Task: estimate the SevenNet-0 (machine-learned potential) result for CdHgS2 (space group P3m1).
Answer: volume 26.7 Å³ per atom

Q: What does PBEsol+D3(BJ) give for ordered In$_{0.5}$Ga$_{0.5}$S (space group R3m)?
A: The volume is 22.3 Å³ per atom.

Task: estimate the LDA result for Al$_{2}$In$_{3}$N$_{2}$Sb$_{3}$ (space group Imm2).
Answer: volume 22.8 Å³ per atom

Q: What does rSCAN give for CuPt-ordered Ga2PAs (space group R3m)?
A: The volume is 21.7 Å³ per atom.